Simulation summary

According to BEEF-vdW, a neutral yttrium-site vacancy (V<sub>Y</sub>) in intermetallic MgYPt<sub>2</sub> (space group Fm-3m) (vs. pure elements, 32 atoms/cell) (remark: doubtful: it includes the strain energy of another functional's geometry) has a formation enthalpy of 3.13 eV. According to r2SCAN-L, a neutral osmium-site vacancy (V<sub>Os</sub>) in thorium osmium silicide (ThOsSi<sub>3</sub>) (space group I4mm) (vs. pure elements, 25 atoms/cell) (remark: doubtful: it includes the strain energy of another functional's geometry) has a formation enthalpy of 2.84 eV. At the BEEF-vdW level, beryllium replacing zinc (Be<sub>Zn</sub>) in chalcopyrite zinc germanium diarsenide (1 out of 8) (remark: doubtful: it includes the strain energy of another functional's geometry) shows a substitution energy of 0.17 eV. According to r2SCAN+rVV10, the (11-20) surface of Sn2Ge3SeTe4 (space group R3m) (6.5 Å film) (remark: doubtful: the cell's symmetry or starting geometry may have kept it from a lower structure) has an E<sub>vac</sub> − E<sub>VBM</sub> of 4.98 eV. According to PBEsol, lutetium replacing calcium (Lu<sub>Ca</sub>) (12-fold site) in calcium gold zinc antimonide (Ca<sub>3</sub>Au<sub>2</sub>Zn<sub>2</sub>Sb<sub>4</sub>) (space group P-3m1) (1 out of 9) has a near-Fermi-level density of states (DOS, window half-width ≈ 0.4 eV) of 0.252 states/eV per atom. At the BEEF-vdW level, a neutral copper-site vacancy (V<sub>Cu</sub>) (site 2 of 5) in intermetallic SrZrCu<sub>10</sub> (space group Pmmm) (calculated in a cell of 24 atoms) shows a near-Fermi-level density of states (DOS, window half-width ≈ 0.4 eV) of 0.542 states/eV per atom. At the HISS+SOC level, the (001) facet of intermetallic HfZrSn (space group Pnma) (13.6-Å-thick slab) shows a computed band-gap energy of 0.00 eV. According to r²SCAN, the (010) facet of lead tin telluride (Pb<sub>5</sub>SnTe<sub>6</sub>) (space group C2/m) (6.8-Å-thick slab) has an avg. NN distance r<sub>NN</sub> of 3.154 angstrom, a separation of the film's two opposite outermost atomic planes of 4.387 angstrom and a shortest interatomic distance d<sub>min</sub> of 3.125 angstrom. At the optB88-vdW level, the (010) facet of calcium silver copper nitride (Ca<sub>4</sub>AgCuN<sub>2</sub>) (space group Amm2) (8.8-Å-thick slab) shows a computed band-gap energy of 0.00 eV. At the HSE06 level, tin replacing titanium (Sn<sub>Ti</sub>) (site 2 of 3) in lithium hexatitanate (space group C2/m) (1 out of 12) (remark: doubtful: the cell isn't fully relaxed) shows a substitution energy of 5.28 eV. At the PBEsol level, francium thallium bromide (Fr<sub>4</sub>TlBr<sub>5</sub>) (space group I4) shows a formation energy from the elements of -1.62 eV/atom. According to PBEsol, intermetallic Mg<sub>5</sub>HfAu<sub>6</sub> (space group C2/m) has a formation energy from the elements of -0.58 eV/atom.